Task: estimate the PBEsol on r²SCAN geometries result for Zr on Si's site in RhSi (Pnma) (rich limits set by the pure elements or spontaneous vacancies, ignoring other compounds) (remark: not checked against measurements).
Answer: heat of solution of bulk zirconium at the Rh-rich limit -0.02 eV and heat of solution of bulk zirconium at the Si-rich limit 1.75 eV